Calculated properties

When an N atom (in C6H20AlN3; bonded to 2 C and Al) of reacted Al(NMe2)3 (turned into C6H20AlN3 (with H2 from the slab, on O)) on amorphous SiO$_2$ with 4.1 OH groups/nm² (adsorption density 0.69 nm⁻²) is calculated with HSE06 ΔSCF on r²SCAN+rVV10 geometries (remark: its lab check passed, but had no case like this; one small patch, and a learned potential made the glass; the surface is metastable, as it has a lower form; other products may be lower), the binding energy E$_b$ of the nitrogen 1s level with respect to the vacuum level of the surface without adsorbates (calibrated to one measured line) is 403.68 eV.
When an N atom (in C2H6N; bonded to 2 C, and to 2 Zn of the surface) of the adsorbed product of the step SiMe3(NMe2) → SiMe3* + NMe2* on clean wz-ZnO(10$\bar{1}$0) surface (adsorption density 0.75 nm⁻²) is calculated with HSE06 ΔSCF on r²SCAN+rVV10 geometries (remark: its lab check passed, but had no case like this; the product may have lower forms), the binding energy E$_b$ of the nitrogen 1s level with respect to the vacuum level of the surface without adsorbates (calibrated to one measured line) is 403.09 eV.